First-principles data

- intermediate complex in the ligand exchange BF$_{3}$ + BCl$_{3}$ → BClF$_{2}$ + BCl$_{2}$F in the gas phase, in the singlet state, with the new bonds and those yet to be cleaved: ωB97X-D3(BJ) B–F separation for the bond created by the reaction 1.58 Å, B–F Mayer BO (bond made in the reaction) 0.63